gallium nitride (GaN), potassium substituting for gallium, charge 0, spin 1, about Cs symmetry, nucleus: Ga with 4 N at 1.93 to 1.94 Å, 1.94 Å from the atom with the most spin, mean of 2 alike / DD-PBE0 on HSE06 geometries (remark: the isotropic part lacks core polarization) / isotropic ⁶⁹Ga hyperfine coupling a: -44.4 MHz / axial ⁶⁹Ga hyperfine coupling b (A∥ = a + 2b): -0.48 MHz
beta-Ga2O3 (C2/m), K on Ga's site, charge -1, spin 1/2, on the Ga site with 6 O at a mean 2.00 Å, about C1 symmetry, nucleus: Ga with 6 O at 1.95 to 2.08 Å, 2.08 Å from the atom with the most spin / PBEsol on HSE06 geometries (remark: this charge is never the stable one; the isotropic part lacks core polarization) / isotropic ⁶⁹Ga hyperfine coupling a: -32.6 MHz / axial ⁶⁹Ga hyperfine coupling b (A∥ = a + 2b): -0.36 MHz